First-principles data

crystal & symmetry & case & method & remark & result \\
\hline
CoAl & Pm-3m & free-standing 0.8 nm thick (110) film, 4 atomic layers, with 8.9 Cl atoms/nm² adsorbed in an ordered layer on the top face, 300 K, current along [1-10] & DFT-PBEsol & not checked against measurements; the adsorbed atoms are so close that they probably repel and overlap & ballistic-limit G/W (chemical potential shift Δμ = -0.2 eV) 5.11 G₀/nm; ballistic-limit G/W (chemical potential shift Δμ = -0.1 eV) 4.19 G₀/nm; ballistic-limit G/W (chemical potential shift Δμ = +0.1 eV) 3.28 G₀/nm; ballistic-limit G/W (chemical potential shift Δμ = +0.2 eV) 2.99 G₀/nm \\
reaction CH3CHCHC* → CH2CHCHC* + H* on Si-terminated ZrSi2(021) (axes c < a < b) & - & - & rev-vdW-DF2 & - & stretched C-H bond length in the TS geometry (bond breaking) 1.46 angstrom; rigid-slab imaginary frequency at the first-order saddle point, given as a positive number 863 cm^-1; net Bader charge on the adsorbate in the activated complex -1.60 e; ZPE correction to the forward barrier -0.18 eV \\
amorphous InGaZnO4 of low density (4.75 g/cm³) & - & In atom (bonded to 5 O; 3.48 Å from the defect) at an O vacancy holding two H (charge 0; as two H on metals; the missing O was bonded to 1 In and 3 Zn; nearest metals Zn at 1.9 Å, In at 2.0 Å, Zn at 2.1 Å, Zn at 2.9 Å and Zn at 3.1 Å) & LAK on r²SCAN geometries & such values missed their lab check, which had only other elements; a learned potential made the glass & ¹¹⁵In C_Q 236 MHz \\
amorphous HfO2 with 6.7 OH per nm² & - & reaction HexSH → C6H13S* + H* (by S-H scission; HexSH = hexanethiol), 1.19 nm² cell, gas at 10 Pa & transition-state theory on r²SCAN+rVV10 & this method missed its lab check on sticking probabilities; one patch of a glass that a learned potential made; other bonds change too; with estimated vibrations & log10 of the pre-exponential factor for the reaction from the adsorbed state in s⁻¹ at 250 °C 12.4; log k (base 10, k in s⁻¹) for the surface reaction from the adsorbed state at 250 °C 9.9 \\
gas-phase dissociative electron attachment e⁻ + Si(CH2tBu)F3 → SiF3 + CH2tBu⁻ & - & - & PBE0-D3(BJ)//ωB97X-D3(BJ) & not checked against measurements & thermodynamic energy threshold E_thr at 0 K 4.10 eV \\
gas-phase dissociative ionization e⁻ + ZnMe2(PH3) → ZnMe(PH3)⁺ + CH3 + 2 e⁻ & - & - & PBE0-D3(BJ)//ωB97X-D3(BJ) & not checked against measurements & thermodynamic energy threshold E_thr at 0 K 8.33 eV \\
α-cristobalite SiO₂(101) slab terminated by 2.4 Me3SiO and 2.4 OH groups per nm² of surface & - & Zr atom (bonded to 4 Cl, and to O of the surface) of intact adsorbed ZrCl4, surface coverage 0.61 nm⁻² & r²SCAN+rVV10 & one of several forms of this termination & shortest Zr–Cl bond 2.32 angstrom; longest Zr-Cl bond distance 2.42 angstrom; Zr–O bond length to the surface 2.31 angstrom; height above the topmost non-hydrogen atom of the adsorbate-free surface -1.3 angstrom \\
polar orthorhombic (space group No. 29) Hf₀.₅Zr₀.₅O₂ with Ge on 3.12% of cation sites and uncompensated V_O on 3.12% of the O sublattice & - & stress-free, Zr₁₆Hf₁₅GeO₆₂ SQS supercell, one configuration & r²SCAN+rVV10 & - & ECN of Ge 1.8; mean bond length of germanium atoms 2.027 angstrom; ECN of Hf 6.6; mean bond length of hafnium atoms 2.126 angstrom; ECN of Zr 6.5; mean bond length of zirconium atoms 2.138 angstrom \\
Si(100)-(2×1) passivated with one Cl per dimer atom (two per dimer) & - & etch step (*Si)2(*SiCl)GeCl → the surface without it + GeCl2(g) (GeCl2 leaving, with its neighbour's Cl; Ge in place of the reacting Si atom), 1.18 nm² slab cell & r²SCAN+rVV10 & this method missed its lab check on barriers; a spin crossing wasn't calculated; for the first to leave a perfect terrace; the products lie above the transition state; the saddle covers only part of the step & E_act 3.55 eV \\
decomposition of molecularly adsorbed CO to surface-bound C and O on the ruthenium (101̄5) face with a pre-existing O adlayer of 14.8 atoms/nm² & - & slab cell with a surface area of 1.35 nm² & RPBE//rev-vdW-DF2 & not checked against measurements; the surface itself rearranges; the layer rearranges into a higher form than its reference, and a lower one may exist; the search may have missed a lower arrangement of the layer & energy of reaction with all species adsorbed separately 3.01 eV \\
gas-phase reaction SCl → S + Cl & - & - & a collision-limit estimate on r²SCAN-D4//PBE0-D3(BJ) & not checked against measurements & log10 of an upper bound on the high-pressure rate constant in s⁻¹ at 200 °C -17.8; log10 of an upper bound on the high-pressure rate constant in s⁻¹ at 300 °C -12.1; log10 of an upper bound on the high-pressure rate constant in s⁻¹ at 400 °C -8.1 \\
breakup of surface-bound Al(N(CH₃)₂)F₂ into surface-bound Al(N(CH₃)₂)F and one F adatom on aluminum-terminated gamma-TiAl(110) & - & - & optB88-vdW//rev-vdW-DF2 & this method puts whole depositions too far uphill & energy of reaction with all species adsorbed separately 0.53 eV \\
gaseous Sr(O2CH)2⁺ & - & doublet, rearranged, cation of: bis(formato)strontium & ωB97X-D3(BJ) & - & closest Sr-O distance 2.347 angstrom \\
Al3Sc & Pm-3m & free-standing 0.71 nm thick (111) film, 3 atomic layers, with 3.5 H atoms/nm² adsorbed in an ordered layer on the top face, 300 K, current along [10-1] & RPBE on rescaled r²SCAN geometries & not checked against measurements & G_ball/W 3.30 G₀/nm; ballistic conductance normalised to cross-sectional area 0.357 ×10¹⁵ S/m²; ballistic conductance per unit area relative to bulk 0.636; conductivity normalised by its bulk value at the same constant τ 0.338; ballistic conductance normalised by that of the bare film for the same transport direction 1.02 \\
aqueous-phase [CoF₄(H₂O)₂]− & - & octahedral, S = 0 & ωB97M-V/SMD//B3LYP-D4 with no outer waters & - & ε_HOMO -10.894 eV; orbital energy of the possibly diffuse LUMO 0.392 eV; solvation free energy (continuum model) -364.1 kJ mol⁻¹; molecular dipole moment referenced to the center of mass 9.71 D \\
Cu₂O(100) slab with 5.6 bridge-bonded OH per nm² (native Cu oxide model) & - & reaction O-H* + Ru(EtCp)(NC4H4) → O-Ru(NC4H4)* + EtCpH (Ru(EtCp)(NC4H4) = (ethylcyclopentadienyl)(pyrrolyl)ruthenium), in-plane cell area 1.43 nm² & r²SCAN+rVV10 & - & interatomic distance across the newly formed Ru–O bond in the relaxed product 1.94 angstrom \\
BaSi & Cmcm & r2SCAN structure, axes c < a < b & DFT (r2SCAN) & - & areal ballistic conductance for transport normal to the (001) plane 0.146 ×10¹⁵ S/m²; areal ballistic conductance for transport normal to the (100) plane 0.0777 ×10¹⁵ S/m²; areal ballistic conductance for transport normal to the (010) plane 0.0566 ×10¹⁵ S/m²; areal ballistic conductance for transport normal to the (110) plane 0.0799 ×10¹⁵ S/m²; areal ballistic conductance for transport normal to the (101) plane 0.126 ×10¹⁵ S/m²; areal ballistic conductance for transport normal to the (011) plane 0.141 ×10¹⁵ S/m² \\
surface decomposition of SiFI₃* to SiFI₂* + I* on the Si termination of NiSi₂(111) & - & - & r²SCAN+rVV10//rev-vdW-DF2 & not checked against measurements & energy of reaction with all species adsorbed separately -1.29 eV \\
bare Co(0001) & - & inhibitor layer of 3-hexyne (bound by hexyne → C6H9* + ½ H2), 1.47 nm² cell & RPBE//r²SCAN+rVV10 & r2SCAN+rVV10 missed its lab check on layers' densities and losses & differential adsorption reaction energy per molecule, 0 → 0.7 molecules/nm² (negative = exothermic) -0.74 eV; differential adsorption reaction energy per molecule, 0.7 → 1.4 molecules/nm² (negative = exothermic) -0.61 eV; differential adsorption reaction energy per molecule, 1.4 → 2 molecules/nm² (negative = exothermic) -0.54 eV; differential adsorption reaction energy per molecule, 2 → 2.7 molecules/nm² (negative = exothermic) 0.34 eV; differential adsorption reaction energy per molecule, 2.7 → 3.4 molecules/nm² (negative = exothermic) 2.19 eV; differential adsorption reaction energy per molecule, 3.4 → 4.1 molecules/nm² (negative = exothermic) 3.56 eV \\
Si_Al in NiAl(100) (Al termination, depth 5.7 Å) & - & - & r²SCAN+rVV10 on rescaled rev-vdW-DF2 geometries & the same calculation in rev-vdW-DF2 missed its lab check on pure metals; the clean slab may be magnetic & substitution energy of Si for Al relative to bulk Si and bulk Al 0.37 eV \\
amorphous indium-zinc oxide (5:1 In:Zn) & - & O atom (bonded to 3 In and 1 Zn; 2.86 Å from the defect) at interstitial H (charge -1; as a hydroxyl; nearest metals In at 2.6 Å, In at 2.7 Å, In at 2.8 Å, In at 2.9 Å and In at 2.9 Å) & LAK on r²SCAN geometries & such values missed their lab check; a learned potential made the glass; it may ionize in a larger cell; metals trap two of the electrons, and in HSE06 such forms are almost never as stable as charge +1; includes a lasting rearrangement of the glass & ¹⁷O NMR quadrupolar coupling parameter C_Q 2.49 MHz \\
the gas-phase reaction SiHCl3 + HF → SiHFCl2 + HCl & - & - & PBE0-D3(BJ) & - & ΔrH(298 K) -40.9 kJ mol⁻¹; reaction entropy ΔSr (298 K, 1 bar) 10 J/(mol K) \\
the gas-phase reaction TeCl(NHtBu) → TeCl + NHtBu & - & - & a collision-limit estimate on PBE0-D3(BJ) & not checked against measurements; spin-orbit coupling is treated only roughly & log10 of an upper bound on the high-pressure rate constant in s⁻¹ at 200 °C -5.4; log10 of an upper bound on the high-pressure rate constant in s⁻¹ at 300 °C -1.2; log10 of an upper bound on the high-pressure rate constant in s⁻¹ at 400 °C 1.8 \\
elementary step MoCl₅* + H* ⟶ MoCl₄* + HCl* on H-precovered Mo(321) at 10.8 H per nm² & - & slab cell with a surface area of 1.11 nm² & harmonic transition-state theory on RPBE//rev-vdW-DF2 & the layer rearranges into a higher form than its reference, and a lower one may exist; it may split as it lands; only an estimate, as no saddle converged; may be too fast, as any rise to the separated fragments isn't counted & log10 of the forward rate constant in s⁻¹ at 200 °C, per site at unit coverages -0.4; log10 of the forward rate constant in s⁻¹ at 300 °C, per site at unit coverages 2.4; log10 of the forward rate constant in s⁻¹ at 400 °C, per site at unit coverages 4.4 \\
Si–O bond hydrolysis of the low-k SiCOH model cluster Si(OSiH₃)(CH₃)₂-OSiH₃ in liquid water & - & associative mechanism, in pure water, 3 extra water molecules treated explicitly & r²SCAN-D4/SMD//B3LYP-D4 & this method missed its lab check & G(reactant complex) − G(separated reactants) at 25 °C 22.1 kJ mol⁻¹; Gibbs free energy change at 25 °C from the separated reactants to transition state 1 (Si-O bond-forming step) 122.2 kJ mol⁻¹; G_rel of the 1st intermediate (adduct, T = 25 °C, referenced to separated reactants) 110.7 kJ mol⁻¹; ΔG(separated reactants → adduct Int2) at 25 °C 118.1 kJ mol⁻¹; ΔG(separated reactants → product complex) at 25 °C 29.3 kJ mol⁻¹ \\
CH₃C(O)CC(CH)O(a) → CH₂C(O)CC(CH)O(a) + H(a) on the Ir(211) facet & - & - & rev-vdW-DF2 & - & stretched C-H bond length in the TS geometry (bond breaking) 1.37 angstrom; rigid-slab imaginary frequency at the first-order saddle point, given as a positive number 556 cm^-1; net Bader charge on the adsorbate in the activated complex -0.88 e; ZPE correction to the forward barrier -0.13 eV \\
(110) ZnF₂ surface & - & reaction Zn* + 2 F* + 2 HNMe2(g) → Zn vacancy + Zn(NMe2)2(g) + 2 HF(g) at a top Zn atom (originally bonded to 5 F), 1.65 nm² slab cell & r²SCAN+rVV10 & this method missed its lab check on which materials etch & ΔE_overall per atom removed 5.27 eV \\
C49 hafnium disilicide & - & (110) single crystal, transport along [001], fully diffuse surface scattering (p = 0) & r²SCAN + a Boltzmann size-effect model & not checked against measurements; its bulk resistivity comes from a calculation that missed its lab check & 295 K resistivity of a square nanowire, 5 nm × 5 nm cross-section 40.0 uOhm cm; 295 K resistivity of a square nanowire, 10 nm × 10 nm cross-section 25.9 uOhm cm; 295 K resistivity of a square nanowire, 20 nm × 20 nm cross-section 18.7 uOhm cm \\
wurtzite-structure GaN containing 8.33 at.% zinc and 4.17 at.% tantalum relative to total cations & - & stress-free, Ga₄₂Zn₄Ta₂N₄₈ SQS supercell, one configuration & r²SCAN+rVV10 & not checked against measurements & electromechanical coupling coefficient k_t² 2.0 % \\
C-type yttrium oxide & - & Cᵢ center, in the energetically most favorable arrangement on its migration route & DFT-PBEsol & a rival form or path lies close; not checked against measurements & relaxation volume in charge state +4 with the Fermi level at the valence band maximum 17.8 Å3; charge-state +4 relaxation volume, Fermi level pinned to the conduction band edge 34.2 Å3 \\
2H-WS2 (P63/mmc) with Cl on 1.56% of the S sites (5.7×10²⁰ cm⁻³) & - & bulk layered crystal, periodic array of neutral dopants, at the undoped r2SCAN+rVV10 lattice, no spin-orbit coupling & r²SCAN on r²SCAN+rVV10 geometries & not checked against measurements & mag. moment/dopant 0.17 μB; atom-resolved magnetic moment M(Cl) 0.01 μB; magnetic moment on the ligands of Cl 0.10 μB \\
gaseous HfF4(SMe2) & - & name: (dimethyl sulfide)tetrafluorohafnium & ωB97M-V//ωB97X-D3(BJ) & - & sulfur 3p content of the orbital vacated by vertical electron removal 77 %; hydrogen 1s content of the orbital vacated by vertical electron removal 11 %; fluorine 2p content of the orbital vacated by vertical electron removal 5 %; √⟨r²⟩ of the orbital emptied upon vertical ionization 1.7 angstrom \\